Computed values

When a surface W atom (bonded to 10 W, and to Cl and Si of the adsorbate; 0.1 Å above the adsorbate-free surface's top heavy atom) beside intact adsorbed SiH2Cl2 on bare W(110) (coverage 0.88 per nm²) is calculated with r2SCAN ΔSCF on r2SCAN+rVV10 geometries (remark: its lab check passed, but had no case like this; at best metastable, as a reacted form is lower), the W 4f7/2 core-level binding energy relative to EF (calibrated against one experimental peak) is 31.30 eV, the XPS chemical shift of W 4f7/2 from the substrate component is -0.09 eV, the W 4f7/2 CLS in the initial-state approximation, relative to the substrate peak is 0.10 eV and the final-state relaxation term in BE(W 4f7/2) − BE(substrate W 4f7/2) is -0.19 eV.